[OFR2] InCoSb (F-43m): volume = 19 Å³ per atom